| compound | system | method | remark | result |
|---|---|---|---|---|
| O vacancy with added 2 H near the interface of amorphous Al2O3 on β-Ga2O3(-201) | 1.1 Å into the β-Ga2O3 from interface 1 | HSE06 | one site in one model; the passivant doesn't stay bonded at the defect | net spin moment (charge state +4) 0.00 μB |
| Ga dangling bond (backed by two As and one O) with added F near the interface of Al2O3 on cation-terminated In0.5Ga0.5As(001) | 0.4 Å into the In0.5Ga0.5As from interface 1, its upper cation-terminated (001) face against Al2O3 | HSE06 | one site in one model | net spin moment (charge state 0) 0.00 μB; length of the F atom's shortest bond, to Ga (charge state 0) 1.794 Å; intrinsic atomic orbital (IAO) charge of the F atom (charge state 0) -0.55 e |
| C on Si's site near the interface of SiO2 on the polar faces of 4H-SiC | 6.4 Å into the 4H-SiC from interface 2, the C face, (000-1), of 4H-SiC against SiO2, at a site bonded to 4 C | HSE06 | one site in one model | net spin moment (charge state 0) 0.00 μB; length of the C atom's shortest bond, to C (charge state 0) 1.655 Å; intrinsic atomic orbital (IAO) charge of the C atom (charge state 0) 0.10 e |
| interstitial O near the interfaces of HfO2 over SiO2 on Si(001) | in amorphous SiO2, 1.1 Å from interface 1 (SiO2 on the top Si(001) surface), bonded to 2 Si for q = 0 and 2 Si for q = -2 | HSE06 | one site in one model; the defect moves or rebonds away from this site | net spin moment (charge state 0) 0.00 μB; length of the O atom's shortest bond, to Si (charge state 0) 1.619 Å; intrinsic atomic orbital (IAO) charge of the O atom (charge state 0) -0.92 e |
| O vacancy with 2 neighboring O replaced by 2 N, near the a-Al2O3/a-InGaZnO4 interface | at a depth of 0.6 Å in amorphous Al2O3 from interface 1 | HSE06 | one site in one model | net spin moment (charge state +3) 1 μB; largest Hirshfeld spin of one atom, on N (charge state +3) 0.79 μB |
| interstitial O near the a-SiO2/a-InGaZnO4 interface | 2.9 Å into the amorphous InGaZnO4 from interface 2, bonded to 2 O + 1 Zn at charge +2, bonded to 1 In + 1 Si + 2 Zn at charge -2 | HSE06 | one site in one model; its depth differs with its charge | net spin moment (charge state -2) 0.00 μB; length of the O atom's shortest bond, to Si (charge state -2) 1.721 Å; intrinsic atomic orbital (IAO) charge of the O atom (charge state -2) -1.08 e |
| substitutional defect Ir_W in an unsupported 2H-WSe2 sheet one monolayer thick | - | HSE06 | such sites, shapes and spins missed their lab check | net spin moment (charge 0) 1 μB; distance from the Ir atom to its nearest neighbour, Se (charge 0) 2.44 Å; Bader charge of the Ir atom (charge 0) 0.02 e; net spin moment (charge -1) 0.0 μB; distance from the Ir atom to its nearest neighbour, Se (charge -1) 2.41 Å; Bader charge of the Ir atom (charge -1) -0.04 e |
| interstitial H near the interface of amorphous Hf0.5Zr0.5O2 on amorphous SiO2 | 1.3 Å into the amorphous SiO2 from interface 1, bonded to 1 O at charge +1, bonded to 1 Si at charge -1 | HSE06 | one site in one model | net spin moment (charge state +1) 0.00 μB; length of the H atom's shortest bond, to O (charge state +1) 0.963 Å; intrinsic atomic orbital (IAO) charge of the H atom (charge state +1) 0.44 e |